Simulation summary

Within r2SCAN, Hf2TaAlC2 in P63/mmc is found to have a V/N of 14.5 Å³/atom.
Within r2SCAN+U, scaled to measurement, Mg2SiO4 in R-3 is found to have a r2SCAN+U-derived photon energy of Mn(II) emission of 2.49 eV.
Within r2SCAN+rVV10, the orthorhombic Hf4O (011) surface in No. 64 is found to have a work function φ of 3.69 eV.
Within r2SCAN+rVV10, cubic double perovskite Ba2O6TaYb is found to have a density ρ of 8.20 g/cm³, an energy relative to the most stable decomposition products of -101 meV atom⁻¹ and an atomisation energy per atom of 6.67 eV/atom.
A neutral Bi vacancy in BiInSe3 in Pnma was studied in r2SCAN+rVV10, where its change in total supercell magnetisation on introducing a vacancy equals 1 μ_B.
tetragonal F2Fe2OSe2Sr2 in No. 139 was studied in r2SCAN+U, where its shear modulus μ equals 40 GPa and its Young's modulus equals 101 GPa.
Within HSE06, RbKCO3 in C2/c is found to have a calculated E_gap of 5.45 eV.
triclinic Ag16Cu8O32OsP7 in No. 1 was studied in r2SCAN (remark: the magnetic order is undecided), where its net magnetic moment μ equals 0.02 μB per atom.
scheelite SrWO4 in I41/a was studied in r2SCAN, where its calculated E_gap equals 4.95 eV.
Ti5NbC4 in C2/m (compare: mixture) was studied in PBEsol, where its PBEsol equilibrium volume equals 12.02 Å³/atom, its E_form at the PBEsol level equals -0.756 eV/atom and its maximum atomic moment m_max at the PBEsol level equals 0.00 μ_B.
the hexagonal Hf2N3Ti (0001) surface in No. 186 (sites: 2) was studied in RPA, on RPBE's structures, where its RPA adsorption energy of CO equals -2.42 eV.
Within r2SCAN, Ta6Ni16Ge7 in Fm-3m is found to have a formation energy per atom of -0.37 eV/atom.